Within r²SCAN + Landauer transport, fcc Cu bicrystal with an asymmetric 52.2° Σ75 boundary (3 -4 0)∥(2 -11 10) and interstitial H at the boundary (site ranked 137 of 151 from the most stable by a learned potential, 1.04 solute atoms per nm²) (remark: this method missed its lab check on pure metals' clean boundaries) is found to have a solute contribution to the specific grain boundary resistance of 0.028 fΩ m², an area-specific resistance of 0.224 fΩ m², a ⟨R⟩, average electron reflection probability of 20.7 % and a specific Landauer conductance (per unit area) of 0.9262 ×10¹⁵ S/m².
Within r²SCAN-D4//ωB97X-D3(BJ), the gas-phase electron-impact dissociative ionization Nb(OH)3 + e⁻ → OH⁺ + Nb(OH)2 + 2e⁻ (remark: not checked against measurements; a ground state's spin is unsure) is found to have a 0 K thermochemical threshold energy of 17.22 eV.
An O atom (neighbours Zn at 1.86 Å (which has 3 O), Zn at 1.90 Å (4 O), Zn at 1.94 Å (4 O); 2.72 Å from the defect) at an O vacancy holding one H (charge -1; as H on metal; the missing O was bonded to 1 In, 1 Ga and 1 Zn; nearest metals Ga at 2.1 Å, Zn at 2.3 Å, Zn at 3.1 Å, In at 3.4 Å and Zn at 3.5 Å) in amorphous In-Ga-Zn oxide (In:Ga:Zn = 1:3:6) was studied in DFT-r2SCAN (remark: not checked against measurements; a learned potential made the glass; it may ionize in a larger cell; metals trap two of the electrons, and in HSE06 such forms are almost never as stable as charge +1; without the cell's charged background, about 0.2 eV higher per unit of positive charge; with the core hole its sign may differ), where its O 1s BE shift (initial state only) vs. mean O BE of the defect-free film equals -0.14 eV and its initial-state contribution to the O 1s binding energy shift, referenced to the same atom with no defect present equals 0.55 eV.
wurtzite GaN with Ca on 12.5% of the cation sites and Ti on 12.5% of the cation sites (stress-free, one quasi-random Ga36Ca6Ti6N48 cell) was studied in r²SCAN+rVV10, where its mean Born effective charge of nitrogen at right angles to the c axis equals -2.75 e and its mean Born effective charge of nitrogen parallel to the c axis equals -2.88 e.
Within DFT-PBEsol, sphalerite-structure AlN:(Zn,V) with 8.33 at.% Zn and 4.17 at.% V relative to all cations (stress-free, one quasi-random Al42Zn4V2N48 cell) (remark: not checked against measurements) is found to have an energy relative to the wurtzite phase of 73.7 meV per formula unit.
CH2CO* + O* → CHCO* + OH* on Co(0001) was studied in rev-vdW-DF2 (remark: this method missed its lab check), where its activation energy relative to the separately adsorbed reactants equals 1.04 eV.
Al on Hf's site next to interstitial H in HfZrO4 in Pc (polar orthorhombic phase, Hf and Zr in alternate (001) planes, charge -2, C1 symmetry, local vibrational mode: the 3rd highest of 3) was studied in HSE06 at r²SCAN's lattice, where its harmonic frequency calculated in the 96-atom host supercell with one k-point equals 1105 cm^-1.
Within DFT-r2SCAN, interstitial As in rutile SnO2 in P42/mnm (remark: the guest may have taken a host atom's site) is found to have a QTAIM charge of the As atom with the defect in the +3 charge state of 1.87 e.